bare Ta(110), surface Ta atom (bonded to H and 10 Ta; level with the adsorbate-free surface's top heavy atom; one of 3 alike) beside reacted SiH3(NiPr2) (split into C6H14NSi (on Ta) and 3 × H (on Ta)), coverage 0.81 per nm² by r²SCAN ΔSCF on r²SCAN+rVV10 geometries (remark: its lab check passed, but had no case like this; other products may be lower) -> core-level Ta 4f7/2 binding energy (from the Fermi level, calibrated to one measured line) 21.87 eV, core-level Ta 4f7/2 binding-energy shift (relative to the substrate's own line) 0.30 eV, initial-state part of the Ta 4f7/2 shift (relative to the substrate's own line) 0.40 eV, final-state (screening) part of the Ta 4f7/2 shift (relative to the substrate's own line) -0.10 eV
bare θ-TaN(0001), ending in Ta, surface Ta atom (bonded to 3 N, and to 2 Cl of the adsorbate; level with the adsorbate-free surface's top heavy atom; one of 2 alike) beside reacted MoCl5 (split into Cl2Mo (on Ta) and 3 × Cl (on Ta)), adsorbed at a surface density of 1.12 × 10¹⁴ per cm² by RPBE ΔSCF on r²SCAN+rVV10 geometries (remark: its lab check passed, but had no case like this; the surface is metastable, as it has a lower form; its calibration, in a metal, may not carry over; other products may be lower) -> core-level Ta 4f7/2 binding energy (from the Fermi level, calibrated to one measured line) 23.04 eV